Computed values

Compound & Symmetry & System & Method & Remark & Result & measured \\
\hline
ordered AlAs$_{0.5}$P$_{0.5}$ & No. 115 & - & MACE-MPA-0 (machine-learned potential) & - & energy of mixing from AlAs and AlP in the F-43m structure 6.769 meV/atom & - \\
monoclinic HfO$_2$ & No. 14 & neutral O$_\text{i}$, 24-atom cell, Hf-rich & WC & doubtful: it includes the strain energy of another functional's geometry & formation energy 6.96 eV & - \\
ordered CdI$_{1.5}$Cl$_{0.5}$ & No. 166 & - & PBEsol+D3 & - & calculated smallest direct gap 2.095 eV & - \\
open-framework Si (Si24) & Cmcm & neutral Si vacancy (site 2 of 3), 36-atom cell & SCC-DFTB (tight binding) & - & net spin moment of the cell 0.000 μB; largest spin moment on one atom 0.000 μB & - \\
Ag & No. 225 & neutral V$_\text{Ag}$, 27-atom cell, from the pure elements & WC & doubtful: it includes the strain energy of another functional's geometry & formation energy 1.34 eV & Ag (Fm-3m): vacancy formation energy 1.09 eV (near the melting point, equilibrium measurements) \\
AgO$_4$I & No. 88 & (001) surface, 8.8 Å film & DFT (r2SCAN) & - & surface energy 0.28 J/m² & - \\
LaYNb2O8 & C2 & Sn substituting for Nb (site 2 of 2), 1 in 4 & DFT (PBEsol) & - & lattice constant a 7.176 Å; lattice constant b 11.13 Å; lattice constant c 5.154 Å; mean distance from the doped site to its 4 nearest neighbours 2.001 Å; change in volume per atom 0.929 % & - \\
SrSiN2 & P21/c & (010) surface, 7.3 Å film & PET-OMat-S+D3(BJ) (machine-learned potential) & - & surface energy 1.83 J/m² & - \\
Na3In & I4/mmm & (100) surface, 7.3 Å film & DFT (PBEsol) & - & mean distance to the nearest neighbour 3.259 Å; distance between the film's outermost nuclei 5.536 Å; shortest distance between two atoms 3.177 Å & - \\
AlInP2 & Cm & - & GFN1-xTB (tight binding) & - & volume 23.7 Å³ per atom & - \\
HgPBr & No. 8 & two-dimensional crystal, 3 layers & DFT (LDA) & doubtful: so small a gap may close between the k-points & calculated band gap 0.05 eV & - \\
Hf3ZrO8 & Amm2 & Ta substituting for Hf (site 1 of 2), 1 in 6 & mBJ & - & net spin moment of the cell 1 μB; largest spin moment on one atom 0.797 μB & - \\